Computed values

We ran HSE06 on r2SCAN geometries on an O atom (of a hydroxyl; neighbours Ga at 1.96 Å (which has 4 O), Zn at 2.04 Å (5 O), In at 2.52 Å (6 O); H at 0.984 Å; 0.98 Å from the defect) at interstitial H (charge +1; as a hydroxyl; nearest metals Ga at 2.4 Å, Zn at 2.5 Å, In at 2.9 Å, Zn at 2.9 Å and Zn at 3.0 Å) in a-InGaZnO4 (low density, 5.24 g/cc) (remark: such values missed their lab check; a learned potential made the glass; includes a lasting rearrangement of the glass) and found that its C_Q (e²qQ/h) of ¹⁷O is -5.20 MHz and its electric field gradient asymmetry parameter is 0.74.